Compound; Symmetry; System; Theory; Remark; ΔEf [eV per atom]
PbLi2Sn; Fm-3m; -; r²SCAN+D3(BJ); doubtful: it includes the strain energy of another functional's geometry; -0.34
ordered Sc0.5Al0.5N; Pmmn; -; DFT-PBEsol; -; -1.66
3R-MoSe2; R3m; sheet, 1 layer; PBE+D2; doubtful: it includes the strain energy of another functional's geometry; -0.59
AuCuFe2Bi2; P-4m2; -; AM05; doubtful: it includes the strain energy of another functional's geometry; 0.34
BiSc3Se2Te4; -; sheet; DFT (LDA); doubtful: it includes the strain energy of another functional's geometry; -1.06
ZnIn2; I4/mcm; -; DFT-PBE; -; 0.03
PtPdSn8; C222; -; DFT-PBE; -; -0.25
TaSnS3Se; Pm; -; r²SCAN+D3(BJ); -; -0.80
TiVS4; P2/m; -; PBE+D3(BJ); -; -1.18
TaVN2; P-6; -; DFT (LDA); -; -1.76
AgInBi; Imm2; -; PET-MAD-S 1.6 (machine-learned potential); -; 0.13
AlGa2P3O12; C2; -; SevenNet-0 (machine-learned potential); -; -2.34
antiferrodistortive europium(II) titanate; -; -; DFT (LDA); -; -3.58
Si4Ge3C; P-43m; -; DFT-r2SCAN; -; 0.21
Ag4AlGa3Se4Te4; C2; -; DFT (LDA); doubtful: it includes the strain energy of another functional's geometry; -0.32
4H-cadmium diiodide; P63mc; free-standing 2D crystal, 1 monolayer; SevenNet-0+D3(BJ) (machine-learned potential); -; -0.83
YSc2N3; P-3m1; -; DFT-PBE; doubtful: it includes the strain energy of another functional's geometry; -1.88
Li4Zn4As3P; P-43m; -; DFT (LDA); -; -0.54
WMoSSe3; Cm; -; MACE-MPA-0 (machine-learned potential); doubtful: it includes the strain energy of another functional's geometry; -0.65
HfZr3O8; P-42m; -; DFT (LDA); doubtful: it includes the strain energy of another functional's geometry; -3.84
MgCd2ZnSO3; Pm; -; DFT-PBE; -; -1.24
Li4Mg3Bi; Im-3m; -; DFT-PBE; -; -0.20
Y2TaNbO8; C2; -; MACE-MPA-0 (machine-learned potential); -; -3.35
Al4N3As; Amm2; -; DFT-PBE; -; -0.75
Hf5CPN3; Cm; -; DFT-PBE; -; -1.35
Cs3Cd2PbF9; P-3m1; -; DFT-r2SCAN; -; -2.73
TiV3Co8Sn4; Pm-3m; -; WC; doubtful: it includes the strain energy of another functional's geometry; -0.20
Ga4PAs2Sb; Pmm2; -; DFT-PBE; doubtful: it includes the strain energy of another functional's geometry; -0.28
HfTiV2O8; P1; -; DFT-PBEsol; -; -2.83
Mg3Zn2CdTe6; P31m; -; TPSS; doubtful: it includes the strain energy of another functional's geometry; -0.66
Hf2ZrVTiN5; Imm2; -; LAK; doubtful: it includes the strain energy of another functional's geometry; -1.62
ordered Ga0.8Al0.2As; Imm2; -; optB88-vdW; -; -0.39